G0W0 from r2SCAN gives In₂TeO₆ (P321, trigonal) a computed excess of the least direct gap over the band gap by G0W0, before the exciton of 0.00 eV.